When oxygen vacancy near the a-SiO2/a-InGaZnO4 interface (5.9 Å into the amorphous SiO2 from interface 2, total charge 0, reaction: Si-Si + HF → Si-F + H-Si) is calculated with hybrid DFT (HSE06) (remark: one path at one site in one model; the reactants have a lower arrangement; not checked against measurements), the forward barrier height is 1.67 eV and the reaction energy ΔEr (EFS − EIS) is -0.33 eV.
We ran hybrid DFT (HSE06) on a regular Si-N bond near the interface of nitrided SiO2 on 4H-SiC(11-20) (0.8 Å into the 4H-SiC from interface 1, total charge 0, reaction: Si-N + H2 → Si-H + H-N) (remark: one path at one site in one model; not checked against measurements) and found that its forward barrier height is 2.03 eV, its reverse energy barrier is 0.99 eV and its reaction energy ΔEr (EFS − EIS) is 1.04 eV.
When a Si dangling bond (backed by two Si and one Ge, a model of the Pb1 centre) near the interface of SiO2 layer on Si0.75Ge0.25(001) strained to match silicon in-plane (1.0 Å into the Si0.75Ge0.25 from interface 1, total charge 0, reaction: Si• + H2 → Si-H + H) is calculated with LC-ωPBE (remark: one path at one site in one model; the same calculation in HSE06 missed its lab check), the forward barrier height is 1.19 eV, the reverse energy barrier is 0.20 eV and the reaction energy ΔEr (EFS − EIS) is 0.99 eV.
We ran hybrid DFT (HSE06) on an O₂Si≡Si• centre near the SiO2/Si(110) interface (1.4 Å into the amorphous SiO2 from interface 1, total charge 0, reaction: Si-H + HF → Si-F + H2) (remark: one path at one site in one model; not checked against measurements) and found that its forward barrier height is 1.55 eV.
We ran hybrid DFT (HSE06) on a regular O atom near the interface of HfO2/SiO2 on Si(001) (1.3 Å into the amorphous SiO2 from interface 1, the upper (001) face of Si against SiO2, total charge +1, reaction: H in a bond of the channel → H on the interface's O) (remark: one path at one site in one model; the reactants have a lower arrangement; not checked against measurements) and found that its forward barrier height is 1.69 eV and its reaction energy ΔEr (EFS − EIS) is 0.21 eV.
We ran HISS on a Ge3≡Ge• dangling bond near the GeO2/Ge(001) interface (1.5 Å into the Ge from interface 2, total charge 0, reaction: Ge-H → bare Ge + H in a nearby bond) (remark: one path at one site in one model; may include a change elsewhere in the stack; more than one step, with one saddle converged; not checked against measurements) and found that its forward barrier height is 2.04 eV.
When an O vacancy near the interface of amorphous HfO2 on amorphous InGaZn4O7 (2.7 Å into the amorphous InGaZn4O7 from interface 1, total charge +1, reaction: H in the O vacancy → the vacancy + H on a nearby anion) is calculated with hybrid DFT (HSE06) (remark: one path at one site in one model; the reactants have a lower arrangement; not checked against measurements), the forward barrier height is 1.23 eV and the reaction energy ΔEr (EFS − EIS) is 0.17 eV.
When oxygen vacancy near the a-Al2O3/a-In3GaZn2O8 interface (2.1 Å into the amorphous Al2O3 from interface 2, total charge +1, reaction: H in the O vacancy → the vacancy + H on a nearby anion) is calculated with DFT (r2SCAN) (remark: one path at one site in one model; not checked against measurements), the forward barrier height is 3.02 eV.